DFT results

hexagonal AcCuSi (P6$_3$/mmc) by PBEsol => net spin moment 0.00 Bohr magnetons per atom
tetragonal Gd$_3$O$_4$I (I$\bar{4}$m2) by r²SCAN (remark: the magnetic order is undecided) => net spin moment 0.88 Bohr magnetons per atom